Simulation summary

Calculations on Os on Ti's site in rutile TiO2 (space group P42/mnm) (charge +3, spin 1/2, about D2h symmetry, nucleus: O with 3 Ti at 1.85 to 2.00 Å, 4.61 Å from the atom with the most spin, mean of 4 alike) with HSE06 yield a principal ¹⁷O hyperfine value (smallest in size) of -0.46 MHz, a principal ¹⁷O hyperfine value (middle in size) of -0.52 MHz, a principal ¹⁷O hyperfine value (largest in size) of -2.15 MHz and a core-polarization part of the isotropic ¹⁷O hyperfine coupling of 0.32 MHz.
Calculations on C on O's site next to La on Hf's site in HfO2 (space group Pca21) (charge 0, spin 1/2, on the O site with 4 Hf at a mean 2.18 Å, about C1 symmetry, nucleus: O with 4 Hf at 2.13 to 2.40 Å, 2.52 Å from the atom with the most spin) with HSE06 (remark: the electron may be partly the host's own) yield a principal ¹⁷O hyperfine value (smallest in size) of -15.1 MHz, a principal ¹⁷O hyperfine value (middle in size) of -15.3 MHz, a principal ¹⁷O hyperfine value (largest in size) of -38.4 MHz and a core-polarization part of the isotropic ¹⁷O hyperfine coupling of 6.00 MHz.